r2SCAN with HSE06 band edges run on Mg2InSbN4 (Pmn21), antimony monovacancy (remark: further charges may be stable) finished: FWHM at 300 K of the luminescence from electron capture by a centre of charge +3 = 0.48 eV
HSE06 run on hafnon (hafnium silicate), pair made of hafnium-site yttrium and hafnium-site titanium finished: total magnetization for charge state q = +1 = 2 μB, total magnetization for charge state q = 0 = 1 μB, total magnetization for charge state q = -1 = 0 μB, total magnetization for charge state q = -2 = 1 μB, total magnetization for charge state q = -3 = 2 μB
r2SCAN run on monoclinic gallium(III) oxide, pair made of gallium-site titanium and oxygen-site fluorine finished: minimum energy found with respect to the nearest pair for charge +2 and defect–defect distance 3.64 Å = -0.08 eV
r2SCAN run on orthorhombic ZWP (010) surface, 2 O termination above 2 O (out of WO2), W (out of WO2) and 2 P finished: shift of the outer O atoms toward the vacuum, relative to the slab midplane = -0.03 Å
r2SCAN run on cristobalite-type boron phosphate (I-4), neutral oxygen monovacancy, in the oxygen-rich limit finished: E_f (unrelaxed) = 5.92 eV, change in net magnetisation = 0.0 μB
r2SCAN+rVV10 run on CH3NH3AsO2·H2O (001) surface (P21), H (out of 3 H) termination above O, from the bulk band edges finished: ionization potential = 5.5 eV
r2SCAN run on Al2GeO4F2 (Pnma) finished: formation energy = -3.0 eV per atom
r2SCAN+rVV10 with HSE06 band edges run on trigonal Se (P3121), O on Se's site finished: luminescence band width at 300 K for capture of a hole by the defect with charge -1 = 0.37 eV
r2SCAN+rVV10 run on In0.111Al0.889As (F-43m), random alloy finished: V/N = 23 Å^3/atom
r2SCAN+rVV10 with HSE06 band edges run on Cd4Se3S (Pmn21), native sulfur interstitial finished: FWHM at 300 K of the luminescence from electron capture by a centre of charge +1 = 0.31 eV
r2SCAN run on Sr3Al4O9 (010) surface (P-1), Sr termination above O, from the bulk band edges finished: ionization potential = 4.9 eV
r2SCAN run on CaZn2N2 (0001) surface (P-3m1), Zn termination above N, from the bulk band edges finished: EA = 2.8 eV
HSE06 run on BeCdSi2P4 (I-4), (100) surface, ending in 2 P over BeCdSi2, from the bulk band edges finished: EA = 3.8 eV
HSE06 run on Mg3CdTe4 (210) surface (P-43m), Cd (out of MgCd) termination above a half-occupied layer of Te, a half-occupied layer of Mg and 2 Te, from the bulk band edges finished: EA = 3.2 eV
r2SCAN+rVV10 run on Sr3Pd2Sb4 (100) surface (C2/m), Sr termination above Pd finished: workfunction = 2.3 eV
r2SCAN with HSE06 band edges run on SnGe3O8 (Immm), N on O's site, site 4j at 0.5 0 0.31, in the growth that favours it most finished: E_form (E_F at midgap) = 2.41 eV
r2SCAN with HSE06 band edges run on Ba2ZnF6 (I4/mmm) (remark: only lower bounds) finished: n-type Fermi-level limit below the conduction band edge = 2.30 eV
DD-RSH-CAM run on Sr5Ge2N6 (C2/c), hydrogen at an interstitial site finished: (+1/-1) thermodynamic transition level above the valence band edge = 2.59 eV, (+1/-1) thermodynamic transition level below the conduction band edge = 0.44 eV
r2SCAN run on Mn3Ir (10-11) surface (P63/mmc), 2 Mn termination above MnIr finished: workfunction = 4.0 eV
HSE06 run on Y6TeO12 (R-3), interstitial Te finished: (+6/+4) thermodynamic transition level above the valence band edge = 1.19 eV, (+6/+4) thermodynamic transition level below the conduction band edge = 3.56 eV, (+4/+2) thermodynamic transition level above the valence band edge = 2.17 eV, (+4/+2) thermodynamic transition level below the conduction band edge = 2.58 eV
r2SCAN run on Sr2Cu(AsO4)2 (001) surface (C2/m), O termination above O and Sr, from the bulk band edges finished: EA = 4.5 eV
r2SCAN+U run on LiCrSi2O6 (P21/c), (010) surface, ending in half a plane of Li2O4 over CrSi2O2, O, O, O, O, CrSi2O2 and Li2O4 finished: surface energy = 1.7 J m⁻²
r2SCAN run on Nd2Ta2O7Cl2 (010) surface (C2/m), Nd2Ta2O7Cl2 termination above Nd2Ta2O7Cl2, from the bulk band edges (remark: 4f levels left out) finished: ionization potential = 6.6 eV
r2SCAN run on MgP2O6 (magnesium metaphosphate) (C2/c), O_P + P_O antisite pair, charge: 0 (remark: ends as another defect, in which an exchanged atom lies far from the site that it was given) finished: formation energy of a close antisite pair = 10.66 eV
HSE06 run on Tb2SiCl2 (P-3m1), terbium-site magnesium (remark: 4f levels left out) finished: (0/-1) thermodynamic transition level above the valence band edge = 0.03 eV, (0/-1) thermodynamic transition level below the conduction band edge = 0.16 eV
r2SCAN+U run on Ti2VO5 (132) surface (C2/c), Ti2VO5 termination above Ti2VO5, from the bulk band edges finished: EA = 3.9 eV
r2SCAN+rVV10 run on CoPtSe4 (P2/m) finished: layer exfoliation energy = 40.5 meV Å⁻², layer exfoliation energy (ΔE_exf) = 154 meV/atom, monolayer density of states at the Fermi level = 0.56 per eV per atom, work function of the layer = 5.76 eV, layer thickness between outermost atomic planes = 2.76 Å
r2SCAN run on Sc2NiIrAl4 (Amm2), (001) surface, ending in Sc over 2 Al finished: average surface energy = 1.48 J m⁻², half the trace of the mean surface stress tensor (tensile positive) = -0.2 N/m
r2SCAN with HSE06 band edges run on cubic scandium fluoride, lithium at an interstitial site, growth conditions giving the lowest defect formation energy (remark: further charges may be stable) finished: E_form (E_F at midgap) = -2.26 eV
r2SCAN run on LaGaTiO5 (11-2) surface (C2/c), O termination above O and O finished: isotropic surface stress f (tensile positive) = -0.4 N/m
r2SCAN with HSE06 band edges run on orthorhombic perovskite praseodymium indate, oxygen-site fluorine, Wyck. 4c, x/a = 0.45, y/b = 0.25, z/c = 0.62 (remark: 4f levels left out) finished: (+1/0) thermodynamic transition level above the valence band edge = 4.19 eV, (+1/0) thermodynamic transition level below the conduction band edge = 0.01 eV
r2SCAN+rVV10 with HSE06 band edges run on BaP4Te2 (Pnma), phosphorus monovacancy, Wyckoff 4c, x = 0.38, y = 0.25, z = 0.12, in the chemical potential limit that most favors the defect (remark: further charges may be stable) finished: E_form (E_F at midgap) = 1.23 eV